Computed values

Al2B2N3P in P3m1
functional: DFT-LDA
remark: doubtful: it includes the strain energy of another functional's geometry
formation enthalpy: -0.70 eV per atom

Al4 Ga1 In1 N6 in P3m1
functional: DFT (PBE)
remark: doubtful: it includes the strain energy of another functional's geometry
formation enthalpy: -0.87 eV per atom

InAlN<sub>2</sub> in No. 122
functional: PET-MAD-S 1.6+D3(BJ) (machine-learned potential)
formation enthalpy: -0.90 eV per atom

Ru7Rh2Pt5 in P3m1
functional: DFT (PBEsol)
formation enthalpy: 0.02 eV per atom

Si<sub>3</sub>Sb<sub>4</sub> in No. 173
functional: DFT (PBE)
formation enthalpy: 0.35 eV per atom

NiPt<sub>3</sub>Si<sub>4</sub> in No. 6
functional: SevenNet-0 (machine-learned potential)
formation enthalpy: -0.64 eV per atom

Ti<sub>3</sub>Pb<sub>2</sub>S<sub>2</sub> in No. 166
functional: DFT-LDA
formation enthalpy: -0.75 eV per atom

cubic potassium bismuthide
functional: r²SCAN+D4
remark: doubtful: it includes the strain energy of another functional's geometry
formation enthalpy: -0.48 eV per atom
lab value: K3Bi (P63/mmc): formation enthalpy -226.4 kJ/mol, or -0.5866 eV/atom

Cd2AsBr in R3m
functional: DFT-LDA
formation enthalpy: -0.33 eV per atom

Zn3In2GeO8 in Cm
functional: DFT-LDA
remark: doubtful: it includes the strain energy of another functional's geometry
formation enthalpy: -1.77 eV per atom

SnZn<sub>2</sub>Se<sub>3</sub> in No. 71
functional: MACE-MPA-0 (machine-learned potential)
formation enthalpy: -0.39 eV per atom

CsCl-type cobalt aluminide
functional: PET-OMat-S (machine-learned potential)
formation enthalpy: -0.61 eV per atom
lab value: formation enthalpy -110.5 kJ/mol (cubic, 298 K)

InGa<sub>6</sub>AlN<sub>8</sub> in No. 111
functional: PET-MAD-S 1.6 (machine-learned potential)
formation enthalpy: -0.70 eV per atom

ScGe<sub>2</sub>TaS<sub>6</sub> in No. 225
functional: DFT-LDA
remark: doubtful: it includes the strain energy of another functional's geometry
formation enthalpy: -0.56 eV per atom

PtCoGe in No. 216
functional: PET-OMat-S (machine-learned potential)
formation enthalpy: -0.19 eV per atom

CrPI in No. 187
functional: optB88-vdW
formation enthalpy: -0.20 eV per atom

CaFe<sub>2</sub>Te<sub>4</sub> in No. 74
functional: DFT (PBE)
formation enthalpy: -0.19 eV per atom

Ti<sub>4</sub>In<sub>2</sub>BO in No. 164
functional: MACE-MPA-0 (machine-learned potential)
formation enthalpy: -0.89 eV per atom

TiSnS<sub>4</sub> in No. 65
functional: DFT (PBE)
remark: doubtful: it includes the strain energy of another functional's geometry
formation enthalpy: -0.65 eV per atom

ZrTi<sub>5</sub>C<sub>2</sub>N<sub>2</sub> in No. 5
functional: WC
remark: doubtful: it includes the strain energy of another functional's geometry
formation enthalpy: -1.14 eV per atom

Zr<sub>4</sub>HfSe<sub>10</sub> in No. 71
functional: DFT (PBEsol)
formation enthalpy: -1.03 eV per atom

Li<sub>3</sub>GaAs<sub>2</sub>Mo<sub>2</sub>O<sub>14</sub> in No. 2
functional: DFT-LDA
remark: doubtful: it includes the strain energy of another functional's geometry
formation enthalpy: -2.06 eV per atom

BaAl<sub>2</sub>HfO<sub>6</sub> in No. 123
functional: SevenNet-l3i5 (machine-learned potential)
formation enthalpy: -2.85 eV per atom

Ta<sub>2</sub>MoLi in No. 225
functional: DFT (PBEsol)
formation enthalpy: 0.23 eV per atom

Cs<sub>2</sub>FeCdC<sub>6</sub>N<sub>6</sub> in No. 225
functional: DFT-LDA
formation enthalpy: -0.17 eV per atom

LaNiIn<sub>2</sub> in No. 65
functional: DFT (PBEsol)
formation enthalpy: -0.45 eV per atom

CaAgO<sub>2</sub> in No. 67
functional: SevenNet-0 (machine-learned potential)
formation enthalpy: -1.57 eV per atom

B<sub>2</sub>NAs in No. 164
functional: rVV10
formation enthalpy: 0.05 eV per atom

AuCu<sub>5</sub>Sn<sub>6</sub> in No. 164
functional: optB88-vdW
remark: doubtful: it includes the strain energy of another functional's geometry
formation enthalpy: -0.04 eV per atom

ZrSiC<sub>2</sub> in No. 156, P3m1 order with 12% unlike pairs
functional: DFT (PBE)
formation enthalpy: -0.10 eV per atom

KAl<sub>4</sub>O<sub>6</sub>I in No. 191
functional: r2SCAN meta-GGA
formation enthalpy: -2.47 eV per atom

GaTe (gallium(II) telluride), sheet
functional: PBE+D3(BJ)
formation enthalpy: -0.26 eV per atom